r2SCAN+rVV10 predicts that La₂TaRu₃ (R3̄m) has a V/N of 19.8 Å^3/atom. hybrid DFT (HSE06) predicts that Ag23Hg(AsO4)7(SO4) (P1) has a V/N of 15.0 Å^3/atom. r2SCAN+rVV10 predicts that Sb₄Te (P3m1) has a V/N of 31.1 Å^3/atom. DFT (r2SCAN) gives ScZr2TlB5 (P-3m1) a V/N of 12.5 Å^3/atom. DFT (r2SCAN) gives Sc₂MgC (R3̄m) a V/N of 19.3 Å^3/atom. r2SCAN+rVV10 predicts that MgHg4Te5 (I-4m2) has a V/N of 34.5 Å^3/atom. DFT (r2SCAN) predicts that Zr₂NiRuSi₂ (Pmc2₁) has a V/N of 15.5 Å^3/atom. r2SCAN+U gives CaLaNiTaO₆ (P2₁) a V/N of 12.3 Å^3/atom.